HSE06 predicts that the O-site Cl dopant in amorphous InGaZnO (In/Ga/Zn = 1/3/6) (Fermi level at the conduction band minimum, against ½Cl2 and ½O2) (remark: a learned potential made the glass; not checked against measurements) has a standard deviation over sites of the formation energy (charge +1) of 0.73 eV.
RPBE + defect scattering theory predicts that La on a lattice site (La_Cu) in Cu (Fm-3m, No. 225) has a residual resistivity in the dilute limit of 11.8 μΩ cm per at.%.
r2SCAN+rVV10//rev-vdW-DF2 predicts that the reaction 3 Rh(Me-amd)(CO)2(g) + 8 SiH3Cl(g) → Rh3Si4(s) + 3 CH3NCCH2(g) + 4 SiCl2(g) + 3 HCN(g) + 6 CO(g) + 33/2 H2(g) (Me-amd: N,N'-dimethylacetamidinate) (remark: this method missed its lab check, putting depositions too far uphill) has an electronic reaction energy of 15.90 eV, a reaction free energy with each gas at 1 bar (200 °C) of 0.18 eV, a reaction free energy with each gas at 1 bar (300 °C) of -2.61 eV and a reaction free energy with each gas at 1 bar (400 °C) of -5.42 eV.
r2SCAN+rVV10 gives the etch step *ReF2 + *F → ReF3(g) (the Re is an adatom, and takes F from the terrace) on Re(0001) with 3.8×10¹⁴ cm⁻² F adsorbed on the terrace (1.05 nm² cell) (remark: not checked against measurements) an activation barrier of 0.71 eV.
r2SCAN+rVV10 on r2SCAN geometries predicts that an extra Ru atom in organosilicate glass (SiCOH) with two methyl groups to three Si (charge 0, mean over cells) (remark: not checked against measurements; the glass is a bond-switching model; a saddle is unconfirmed; a lower path may be missing; an electronic state is unsure) has a barrier to migrate 10 Å from its lowest site of 3.36 eV.
r2SCAN-D4/SMD//B3LYP-D4 predicts that the attack of aqueous F⁻, accompanied by NH4⁺, on SiGe (modeled by the Ge(SiH3)(OH)2-SiH3 cluster) with rupture of the Ge–Si bond (3 further explicit waters, etchant at 1 mol/L, its parts already together, associative path) (remark: this method missed its lab check; the change with temperature is unreliable; ωB97M-V's barriers for Ge and SiGe are far above those from measured etch rates) has a log10 of the Eyring rate per bond in s⁻¹ (80 °C, 1 mol/L of preassociated etchant) of -7.3.
PW6B95-D3(BJ)//ωB97X-D3(BJ) gives the encounter complex in the gas-phase protolytic reaction of BCl3 with N2H4 yielding BCl2NHNH2 and HCl (singlet) (remark: not checked against measurements) an enthalpy at 298 K relative to the separated reactants of -119.5 kJ/mol.
HSE06-D3(BJ)//r2SCAN+rVV10 gives the etch step (*O)3SiF + H2(g) → (*O)2SiHF + *OH (H2 breaking the Si-O back bond) on α-cristobalite SiO2(101) with 4.9 single silanols per nm² (1.63 nm² cell) (remark: not checked against measurements) an adsorption energy before reaction (negative if bound) of -0.08 eV, a reaction energy (from the separated reactants to the product) of 1.36 eV and a reaction energy (from the separated reactants to the product, at the best site found) of 0.93 eV.
rev-vdW-DF2 gives the reaction Co(iPr-amd)2* + H* → Co(iPr-amd)* + HiPr-amd* on Al/Co-terminated CoAl(110) (HiPr-amd: N,N'-diisopropylacetamidine, iPr-amd: N,N'-diisopropylacetamidinate) a Co-N distance in the transition state (breaking bond) of 3.58 Å, a N-H distance in the transition state (forming bond) of 1.31 Å, a magnitude of the transition state's imaginary frequency (rigid slab) of 1323 cm-1, a net Bader charge on the adsorbate in the transition state of -1.63 e and a zero-point correction to the forward barrier of -0.05 eV.
HSE06-D3(BJ)//r2SCAN+rVV10 with a CCSD(T) cluster correction gives the etch step (*Si)2SiF2 + HF(g) → (*Si)SiF3 + *SiH (HF breaking the Si-Si back bond; once the site has reacted with 1 F2) on Si(111) with a full layer of F, one on each top Si atom (1.15 nm² cell) (remark: r2SCAN+rVV10 missed its lab check on barriers; an adsorbed atom starts beneath the surface; other bonds change too) a reverse barrier of 2.60 eV.
a collision-limit estimate on PBE0-D3(BJ) predicts that the gas-phase reaction In(NEt2)3 → In(NEt2)2 + NEt2 (remark: not checked against measurements) has a log10 of an upper bound on the high-pressure rate constant in s⁻¹ (200 °C) of -2.4, a log10 of an upper bound on the high-pressure rate constant in s⁻¹ (300 °C) of 1.6 and a log10 of an upper bound on the high-pressure rate constant in s⁻¹ (400 °C) of 4.5.
rev-vdW-DF2 predicts that SiClF adsorbed on the (110) facet of tetragonal-phase MoSi2 terminated by molybdenum and silicon (remark: this method missed its lab check) has a formation energy (against HF(g), SiH4(g), HCl(g) and H2(g)) of -2.88 eV.
PBEsol on rescaled r2SCAN geometries gives a suspended 0.81 nm diameter [111]-oriented nanowire of RuAl (Pm-3m, No. 221) (20 atoms per repeat, as Al10Ru10) (remark: functionals differ widely on its moments) a density of states at the Fermi level of 0.948 states/(eV atom).
optB88-vdW//rev-vdW-DF2 gives Ir(CH2CHCH2) adsorbed on Ir(111) (remark: the same calculation in rev-vdW-DF2 missed its lab check) a formation energy (against Ir(s), CH4(g) and H2(g)) of 2.80 eV.
optB88-vdW//r2SCAN+rVV10 predicts that the reaction MoO2Cl2 → MoO2Cl* + Cl* at a full inhibitor layer of (dimethylamino)trimethylsilane (bound by SiMe3(NMe2) → SiC5H14N* + ½ H2; 1.9 per nm²), less one molecule per cell, on bare Ru(0001) surface (1.57 nm² cell) (remark: not checked against measurements) has a reaction energy (from the separated reactants to the adsorbed products) of -3.27 eV.
r2SCAN ΔSCF predicts that the As-As pair (As_N–As_N) in hexagonal GaN (charge +2, atom: As with 4 Ga at 2.31 to 2.49 Å and 1 As at 2.55 Å, part of the defect) (remark: such values missed their lab check; less sure, as charge may have moved towards the hole) has a core-level As 3d binding-energy shift (relative to As on Ga's site at charge +2) of -3.18 eV and a final-state (screening) part of the As 3d shift (relative to As on Ga's site at charge +2) of -0.27 eV.
r2SCAN+rVV10 predicts that HCOOH adsorbed at the fluorinated (10-10) face of wurtzite ZnO, 11.9 F per square nanometre (coverage 0.75 per nm², reacted: split into CHO2 (on Zn) and H (on O), 1 O-H bond opened) (remark: not checked against measurements; the surface is metastable, as it has a lower form; other products may be lower) has a reactive adsorption energy from the gas (negative if exothermic) of -1.39 eV.
r2SCAN+rVV10 gives NH3 adsorbed on the hydroxylated monoclinic HfO2 (-111) surface (2.3 terminal OH/nm² and 2.3 bridging OH/nm²) (coverage 0.76 per nm², intact) a shortest bond from adsorbate N to surface Hf of 2.35 Å, a shortest hydrogen bond (N-H···O, from the adsorbate's H to the acceptor) of 1.91 Å and a largest change in N-H bond length on adsorption of 0.017 Å.
r2SCAN+rVV10 predicts that vacancy-compensated Tm-doped HfO2 (monoclinic, P21/c) with 12.5% Tm on cation sites and 3.12% vacancies on O sites (stress-free, one quasi-random Hf28Tm4O62 cell) has a monoclinic angle of 99.0 degrees and a volume per cation site of 34.84 Å³.
PBEsol on HSE06 geometries gives a N-on-O substitution (N_O) in bixbyite In2O3 (Ia-3, No. 206) (charge +3, spin 1, about C1 symmetry, nucleus: In with 5 O at 2.09 to 2.17 Å, 2.58 Å from the atom with the most spin) (remark: the isotropic part lacks core polarization) an isotropic ¹¹⁵In hyperfine coupling a of -4.24 MHz and an axial ¹¹⁵In hyperfine coupling b (A∥ = a + 2b) of 5.06 MHz.
transition-state theory on ωB97M(2)//PBE0-D3(BJ) predicts that the gas-phase reaction WCl6 + H2O → WCl5(OH) + HCl (remark: not checked against measurements; the barrier from the reactants' complex may be much higher) has a log10 of the rate per molecule in s⁻¹ under 100 Pa of the co-reactant (200 °C) of -6.3, a log10 of the rate per molecule in s⁻¹ under 100 Pa of the co-reactant (300 °C) of -4.6 and a log10 of the rate per molecule in s⁻¹ under 100 Pa of the co-reactant (400 °C) of -3.4.
PBEsol ΔSCF on r2SCAN+rVV10 geometries gives Ge(100)-(2×1):H with H–Ge–Ge–H dimers (remark: a 3p hole stands in for the 3d one) a core-level Ge 3d5/2 binding energy (interior line, about 4 Å deep, from the vacuum level, calibrated to one measured line) of 33.70 eV.
r2SCAN with HSE06 band edges predicts that the Cl interstitial (Cl_i) in WO3 (P21/c, No. 14) (with the pure elements as reservoirs) (remark: a lower state may be missing; not checked against measurements) has a formation energy with Fermi level in mid gap of 1.82 eV and a most stable charge with Fermi level in mid gap of 1 e.
r2SCAN+rVV10 predicts that CHF3 adsorbed on bare NiSi(010), in the setting Pnma, whose b is the shortest axis (coverage 0.89 per nm², intact) (remark: the thin slab distorts; the surface is metastable, as it has a lower form) has a net Bader charge on the adsorbate of -0.05 e and a work function change on adsorption of 0.03 eV.